Calculated properties

compound & symmetry & system & theory & remark & result \\
\hline
Heusler AlCo$_2$Nb & Fm-3m & - & RPA@PBEsol & doubtful: it includes the strain energy of another functional's geometry & formation enthalpy -0.37 eV/atom \\
MoCoIr2 & P4/mmm & - & HSE06 & - & formation enthalpy 0.02 eV/atom \\
PtAgB & P-6m2 & (2,2) superlattice & vdW-DF3-opt1 & - & DOS near E$_F$ (about ±0.4 eV) 0.305 states/eV per atom \\
CuLiBaO$_2$ & Imma & (1,1) superlattice & MS2 & doubtful: it includes the strain energy of another functional's geometry & formation enthalpy -1.74 eV/atom \\